| Compound | System | Functional | Remark | Chlorine net Bader charge per unit area [e/nm²] |
|---|---|---|---|---|
| Mo-terminated A15 Mo3Si(001) / 7 Cl atoms per nm² / Mo2Si-terminated A15 Mo3Si(001) junction | listed from the bottom up, close-packed rows parallel | r2SCAN | an idealized interface; a lower structure may exist | -4.5 |
| the bcc W(110) / 12.3 Cl atoms per nm² / bcc W(110) junction | listed from the bottom up, close-packed rows parallel | r2SCAN | an idealized interface; a lower structure may exist | -7.6 |